crystal	system	theory	remark	lower limit of the base-10 logarithm of the rate of uptake on TiC(100) relative to that on SiO2 at 250 °C	lower limit of the base-10 logarithm of the rate of uptake on TiC(100) relative to that on SiO2 at 350 °C	log10 of the TiC(100)/SiO2 uptake rate ratio, upper limit, at 250 °C	log10 of the TiC(100)/SiO2 uptake rate ratio, upper limit, at 350 °C
bare TiC(100) against amorphous SiO2 terminated by 4.1 OH per nm²	initial uptake of tetrakis(ethylmethylamido)hafnium with no inhibitor, precursor partial pressure 10 Pa	transition-state theory on optB88-vdW//r²SCAN+rVV10 (no better than guessing on published processes)	r2SCAN+rVV10 missed its lab check on sticking probabilities; first steps on ideal surfaces, not a film's selectivity; one patch of a glass that a learned potential made; the limits are for a further step that takes 1 s or no time; the slab has a lower form; this approach missed its lab check on selectivity; uptake on SiO2 may be too high; uptake on TiC(100) may be too high	-2.0	-5.1	0.0	-0.1